DFT results

At the r²SCAN level, the As-on-Si defect in atomic layer 3 (site 4, next to 4 Si atoms) of the Si/amorphous Ti0.50Si0.50 junction, sample 26 shows a volume added by the dopant of 4.67 Å³, an energy left once the dopant is taken out of 0.0010 eV and a volume change left once the dopant is taken out, in size of 0.37 Å³.

According to r²SCAN, the S-on-Si defect in atomic layer 4 (site 6, next to 4 Si atoms) of the Si/amorphous Ti0.50Si0.50 junction, wide sample 8 has a volume added by the dopant of 3.73 Å³, an energy left once the dopant is taken out of 0.0010 eV and a volume change left once the dopant is taken out, in size of 0.48 Å³.

According to r²SCAN, C_Si at the a-Ti0.50(Si,Ge)0.50/Si0.5Ge0.5 contact (sample 13, plane 1, site 2, neighbors: 2 Ti, 2 Ge, 1 Si) has a volume added by the dopant of -7.34 Å³, an energy left once the dopant is taken out of 0.00016 eV and a volume change left once the dopant is taken out, in size of 0.072 Å³.

At the r²SCAN level, the Sn-on-Si defect in atomic layer 3 (site 1, next to 4 Si atoms) of the Si/amorphous Ti0.50Si0.50 junction, sample 17 shows a volume added by the dopant of 8.43 Å³, an energy left once the dopant is taken out of 0.00032 eV and a volume change left once the dopant is taken out, in size of 0.074 Å³.

At the r²SCAN level, Ga for Si in plane 2 (site 3, with 2 Ge and 2 Si as neighbours) at a contact of amorphous Ti0.50(Si,Ge)0.50 on Si0.5Ge0.5, wide sample 6 shows a volume added by the dopant of 0.0848 Å³, an energy left once the dopant is taken out of 0.00050 eV and a volume change left once the dopant is taken out, in size of 0.38 Å³.

At the r²SCAN level, the Sb-on-Si defect in atomic layer 3 (site 4, next to 4 Si atoms) of the Si/amorphous Ti0.50Si0.50 junction, sample 14 shows a volume added by the dopant of 10.0 Å³, an energy left once the dopant is taken out of 0.00047 eV and a volume change left once the dopant is taken out, in size of 0.16 Å³.

At the r²SCAN level, a-Ti0.50Ge0.50/Ge contact sample #2 with Ge-site As in the film (site #7, neighbors 4 × Ti, 1 × Ge) shows a volume added by the dopant of -0.897 Å³, an energy left once the dopant is taken out of 0.00017 eV and a volume change left once the dopant is taken out, in size of 0.028 Å³.

At the r²SCAN level, Al_Si at the a-Ti0.33Si0.67/Si contact (sample 4, plane 1, site 3, neighbours: 1 Ti, 3 Si) shows a volume added by the dopant of 4.57 Å³, an energy left once the dopant is taken out of 0.00012 eV and a volume change left once the dopant is taken out, in size of 0.025 Å³.

At the r²SCAN level, Ga for Si in plane 2 (site 2, with 4 Si as neighbours) at a contact of amorphous Ni0.50Si0.50 on Si, sample 3 shows a volume added by the dopant of 0.248 Å³, an energy left once the dopant is taken out of 0.00035 eV and a volume change left once the dopant is taken out, in size of 0.023 Å³.

According to r²SCAN, As_Si at the a-Ti0.50(Si,Ge)0.50/Si0.5Ge0.5 contact (sample 3, plane 1, site 1, neighbors: 1 Ti, 1 Ge, 2 Si) has a volume added by the dopant of 9.82 Å³, an energy left once the dopant is taken out of -0.0011 eV and a volume change left once the dopant is taken out, in size of 1.4 Å³.

At the r²SCAN level, In in a void of the film (site 3, with 2 Ti and 8 Ge as neighbours) at a contact of amorphous Ti0.50Ge0.50 on Ge, sample 2 shows a volume added by the dopant of 29.9 Å³, an energy left once the dopant is taken out of 0.00055 eV and a volume change left once the dopant is taken out, in size of 0.0040 Å³.

According to r²SCAN, the B-on-Si defect in atomic layer 3 (site 1, next to 4 Si atoms) of the Si/amorphous Ni0.50Si0.50 junction, sample 1 has a volume added by the dopant of -9.17 Å³, an energy left once the dopant is taken out of -0.00019 eV and a volume change left once the dopant is taken out, in size of 0.19 Å³.

According to r²SCAN, the As-on-Si defect in atomic layer 4 (site 1, next to 4 Si atoms) of the Si/amorphous Ni0.50Si0.50 junction, sample 1 has a volume added by the dopant of 2.20 Å³, an energy left once the dopant is taken out of 0.00024 eV and a volume change left once the dopant is taken out, in size of 0.22 Å³.

At the r²SCAN level, B for Si in plane 1 (site 3, with 2 Ti, 2 Ge and 2 Si as neighbours) at a contact of amorphous Ti0.33(Si,Ge)0.67 on Si0.5Ge0.5, sample 4 shows a volume added by the dopant of -9.79 Å³, an energy left once the dopant is taken out of 0.00046 eV and a volume change left once the dopant is taken out, in size of 0.082 Å³.

According to r²SCAN, Sb for Si in plane 2 (site 2, with 1 Co and 4 Si as neighbours) at a contact of amorphous Co0.50Si0.50 on Si, sample 1 has a volume added by the dopant of 7.46 Å³, an energy left once the dopant is taken out of 0.00030 eV and a volume change left once the dopant is taken out, in size of 0.17 Å³.

According to r²SCAN, wide model 6 of the a-Ti0.50(Si,Ge)0.50/Si0.5Ge0.5 interface with P_Ge in plane 4 (site 6, first shell of 2 Ge and 2 Si) has a volume added by the dopant of 0.494 Å³, an energy left once the dopant is taken out of 0.0019 eV and a volume change left once the dopant is taken out, in size of 0.34 Å³.

According to r²SCAN, the B-on-Si defect in atomic layer 4 (site 1, next to 4 Si atoms) of the Si/amorphous Ti0.50Si0.50 junction, sample 1 has a volume added by the dopant of -12.5 Å³, an energy left once the dopant is taken out of 0.00048 eV and a volume change left once the dopant is taken out, in size of 0.0081 Å³.

At the r²SCAN level, P_Si at the a-Ti0.50Si0.50/Si contact (sample 11, plane 1, site 3, neighbours: 6 Ti, 2 Si) shows a volume added by the dopant of 0.338 Å³, an energy left once the dopant is taken out of 0.00031 eV and a volume change left once the dopant is taken out, in size of 0.10 Å³.

At the r²SCAN level, an amorphous Ni0.50(Si,Ge)0.50 contact on Si0.5Ge0.5 (sample 2) with the Ge atom at site 3 of layer 1 (coordinated to 1 Ni, 1 Ge and 2 Si) replaced by Sn shows a volume added by the dopant of 6.67 Å³, an energy left once the dopant is taken out of -0.0026 eV and a volume change left once the dopant is taken out, in size of 0.16 Å³.

According to r²SCAN, Sb for Si in plane 3 (site 1, with 4 Si as neighbours) at a contact of amorphous Mo0.33Si0.67 on Si, sample 4 has a volume added by the dopant of 6.27 Å³, an energy left once the dopant is taken out of 0.022 eV and a volume change left once the dopant is taken out, in size of 2.5 Å³.

At the r²SCAN level, Sb for Si in the film (site 22, with 7 Ti, 1 Ge and 1 Si as neighbours) at a contact of amorphous Ti0.50(Si,Ge)0.50 on Si0.5Ge0.5, wide sample 4 shows a volume added by the dopant of 4.61 Å³, an energy left once the dopant is taken out of 6e-05 eV and a volume change left once the dopant is taken out, in size of 0.053 Å³.